Relaxed structures from a DFT study of the aqueous cleavage of the Ge-Si bond of GeH2(SiH3)-SiH3 (a cluster model of SiGe) by water (helped by ethylenediamine); 3 further explicit waters

They can include metastable forms and fragments. Learned potentials proposed many of the starting structures.

The reactants' complex (2 C, 1 Ge, 24 H, 2 N, 4 O and 2 Si atoms, singlet), relaxed in B3LYP-D4 in a continuum of water:
35
pbc="F F F"
Si -0.939 -1.609 -3.146
Ge -1.914 -0.255 -1.433
Si -1.667 2.073 -1.913
O -3.924 1.252 1.512
N 1.935 0.383 -0.675
C 1.981 -1.052 -0.346
C 2.806 -1.327 0.904
N 2.205 -0.75 2.117
O -0.368 -1.533 2.544
O -1.371 1.058 2.476
O 0.702 2.141 1.019
H 0.482 -1.223 -3.348
H -1.664 -1.42 -4.429
H -0.989 -3.05 -2.782
H -3.421 -0.581 -1.311
H -1.263 -0.594 -0.081
H -2.122 2.915 -0.778
H -2.473 2.423 -3.113
H -0.245 2.393 -2.202
H -3.998 0.676 0.737
H -2.983 1.159 1.809
H 2.883 0.725 -0.855
H 1.424 0.519 -1.55
H 2.406 -1.648 -1.174
H 0.948 -1.4 -0.191
H 3.84 -0.963 0.742
H 2.869 -2.418 1.041
H 2.223 0.271 2.075
H 2.763 -1.005 2.934
H 0.596 -1.264 2.369
H -0.669 -1.923 1.709
H -0.675 1.486 1.922
H -1.079 0.117 2.533
H 1.15 1.484 0.391
H 0.55 2.94 0.494

The products' complex (2 C, 1 Ge, 24 H, 2 N, 4 O and 2 Si atoms, singlet), relaxed in B3LYP-D4 in a continuum of water:
35
pbc="F F F"
Si -0.976 0.512 -2.983
Ge 0.052 2.017 -1.42
Si 2.784 -1.228 -2.544
O 1.919 0.286 3.492
N -0.362 -1.278 0.597
C -1.788 -1.537 0.338
C -2.684 -0.369 0.732
N -2.584 -0.053 2.166
O 0.684 1.097 0.02
O -0.377 1.576 2.564
O 3.176 0.758 0.982
H -0.859 1.071 -4.354
H -2.412 0.329 -2.656
H -0.305 -0.811 -2.941
H -0.94 3.066 -0.872
H 1.291 2.733 -1.992
H 4.244 -1.382 -2.324
H 2.472 0.204 -2.769
H 2.38 -2.015 -3.735
H 2.446 0.399 2.671
H 1.061 0.715 3.264
H 0.207 -2.016 0.179
H -0.172 -1.309 1.601
H -1.913 -1.719 -0.74
H -2.135 -2.449 0.859
H -3.716 -0.626 0.432
H -2.397 0.53 0.162
H -3.319 0.608 2.425
H -2.755 -0.892 2.726
H 2.051 -1.716 -1.352
H 0.246 0.179 0.162
H -1.149 0.94 2.484
H 0.007 1.576 1.658
H 3.526 -0.074 0.628
H 2.295 0.881 0.539

An intermediate (2 C, 1 Ge, 24 H, 2 N, 4 O and 2 Si atoms, singlet), relaxed in B3LYP-D4 in a continuum of water:
35
pbc="F F F"
Si 0.876 -2.404 3.615
Ge -0.705 -2.107 1.841
Si 1.464 1.495 2.857
O -1.98 1.381 -0.282
N -1.692 0.122 -2.745
C -1.227 -1.239 -2.442
C 0.286 -1.334 -2.345
N 0.865 -0.414 -1.327
O -0.134 3.351 0.012
O -0.48 -0.441 1.11
O 1.141 2.281 -2.156
H 0.579 -1.501 4.754
H 0.782 -3.812 4.089
H 2.256 -2.16 3.126
H -0.485 -3.071 0.658
H -2.175 -2.184 2.303
H 2.969 1.256 2.91
H 1.269 1.872 4.321
H 1.531 2.927 2.313
H -1.837 1.028 -1.208
H -1.555 0.696 0.286
H -1.205 0.495 -3.564
H -2.682 0.096 -2.996
H -1.678 -1.557 -1.488
H -1.538 -1.974 -3.206
H 0.76 -1.096 -3.309
H 0.567 -2.359 -2.067
H 1.843 -0.661 -1.139
H 0.872 0.581 -1.653
H 0.379 3.117 0.808
H -0.847 2.659 -0.046
H 0.113 0.148 1.697
H 0.352 -0.458 -0.408
H 0.716 2.752 -1.394
H 0.601 2.516 -2.926

A reactant or product on its own (2 C, 16 H, 2 N and 4 O atoms, singlet), relaxed in B3LYP-D4 in a continuum of water:
24
pbc="F F F"
N 0.885 0.514 0.718
C 1.724 -0.711 0.667
C 0.945 -1.93 0.192
N -0.076 -2.347 1.164
O -0.117 1.183 -1.572
O -1.875 -0.307 1.774
O -2.527 0.521 -0.822
O 0.476 3.722 -1.907
H 0.487 0.789 -0.295
H 0.069 0.394 1.337
H 2.553 -0.512 -0.025
H 2.15 -0.891 1.667
H 0.444 -1.699 -0.761
H 1.681 -2.728 -0.014
H -0.608 -3.135 0.79
H 0.371 -2.688 2.018
H 1.425 1.309 1.074
H 0.208 0.62 -2.289
H -1.292 -1.095 1.575
H -2.176 0.002 0.888
H -1.608 0.796 -1.161
H -3.075 1.316 -0.892
H -0.3 4.133 -2.313
H 0.235 2.744 -1.813
